Simulation summary

When the reaction H2O(g) → OH* + H* (dissociative adsorption) at neighbouring atoms of two dimers in one row (bare Si and bare Si) on otherwise H-covered Si(001)-2×1 (2.36 nm² cell) is calculated with HSE06-D3(BJ)//r2SCAN+rVV10 (remark: r2SCAN+rVV10 missed its lab check on barriers), the E_a from the adsorbed state is 0.10 eV, the E_TS − E(separated reactants) is -0.59 eV and the E_a,rev is 2.19 eV.
We ran rev-vdW-DF2//r2SCAN+rVV10 on the reaction Mo(PhEt)(PhEt·H)* + H2 → Mo(PhEt·H)(H2)* + PhEt (with the co-reactant's H-H bond parted) on amorphous SiO2 with 4.1 OH per nm², carrying the product of O-H* + Mo(PhEt)2 → O-Mo(PhEt)(PhEt·H)* (surface cell area 1.45 nm²) (remark: not checked against measurements; a lower path may exist; one patch of a glass that a learned potential made; the precursor's own reaction is doubtful; the slab has a lower form) and found that its activation barrier relative to the adsorbed state is 1.08 eV and its energy of the transition state with respect to the separated reactants is 1.01 eV.